the dissociation of TaClBr₃⁻ into TaClBr₂⁻ and Br in the gas phase was studied in ωB97M-V//ωB97X-D3(BJ) (remark: not checked against measurements), where its dissociation energy at 0 K equals 4.24 eV.

Within ωB97M-V//ωB97X-D3(BJ), the gas-phase dissociation MgClBr⁺ → MgCl⁺ + Br (remark: not checked against measurements) is found to have a dissociation energy at 0 K of 1.06 eV.